Crystal  Space group  Case  Method  Remark  Result
Zr6Ru5Pd  Immm  (001) surface plane, film thickness 13.8 Å  PBEsol  -  DOS near EF (about ±0.2 eV) 0.660 states/eV per atom
Nb2NiGe2  C2/m  (100) surface, 4.3 Å film  r2SCAN  -  surface energy per unit area 1.82 J m⁻²
Rh5In6  Immm  (001) surface plane, film thickness 20.3 Å  PET-MAD-S 1.6 (machine-learned potential)  -  surface energy per unit area 1.18 J m⁻²
TaFe4Au  F-43m  indium-for-gold substitution, substitution level 1/4  r2SCAN  -  DOS near EF (about ±0.4 eV) 0.718 states/eV per atom; electron spin polarization in an energy window around EF -34.10 %; net magnetic moment of the simulation cell (spin only) 35.19 Bohr magnetons; maximum local spin moment 2.537 Bohr magnetons
Mn3Fe4  R3m  -  r2SCAN  not the ground state; doubtful  volume 13.3 A^3/atom
HgZn2SSe2  Imm2  (010) surface plane, film thickness 4.0 Å  HSE06  -  calculated minimum vertical band gap 2.461 eV
ScPdP  P31m  platinum-for-palladium substitution, substitution level 1/9  rMS-RPBEl  doubtful: it includes the strain energy of another functional's geometry  substitutional energy 0.01 eV
CsB2TaO6  Pmn21  phosphorus-for-oxygen substitution (site 1 of 4), substitution level 1/24  r2SCAN  -  substitutional energy 6.68 eV
Au4CuGa  Cmmm  (010) surface plane, film thickness 5.4 Å  r²SCAN+D3(BJ)-ATM  -  DOS near EF (about ±0.2 eV) 0.318 states/eV per atom
LaNi2In  P63/mmc  -  PET-OMat-S (machine-learned potential)  -  E_form -0.38 eV per atom
MgCdZnSe3  Imm2  (010) surface plane, film thickness 6.2 Å  SCAN+rVV10  doubtful: it includes the strain energy of another functional's geometry  surface energy per unit area 0.55 J m⁻²
ordered Cd0.2Hg0.8Se0.2Te0.8  Imm2  (010) surface plane, film thickness 6.8 Å  LDA  doubtful: it includes the strain energy of another functional's geometry  surface energy per unit area 0.29 J m⁻²